Task: estimate the r²SCAN result for hydrogen interstitial (H_i) in a-In-Ga-Zn-O with In:Ga:Zn = 1:4:1 (hydroxyl form, q = -1, O bound to Ga/Zn at 1.86/1.93 Å, next-closest O to H 1.58 Å away) (remark: a learned potential made the glass; this method's wavenumbers just missed their lab check).
Answer: calculated harmonic O-H stretch frequency 3077 1/cm, d(O–H) 0.994 Å and Bader atomic charge of H 0.65 e